Calculated properties

Q: What does hybrid DFT (HSE06) give for the (100) surface of orthorhombic magnesium niobium sulfide (MgNb₂S₄) (Pnnm, orthorhombic) (t_film = 11.5 Å) (remark: doubtful: the run may have ended in a false, metastable or unconverged electronic or spin state)?
A: The computed band gap is 0.27 eV.